Simulation summary

PET-OMAD-S (machine-learned potential) run on Sn2GePb (P3m1) finished: Hill shear modulus = 14.22 GPa, Young's modulus E in the Hill approximation = 38.16 GPa, C11 = 60.43 GPa, C12 = 31.04 GPa, C13 = 26.70 GPa, C33 = 73.67 GPa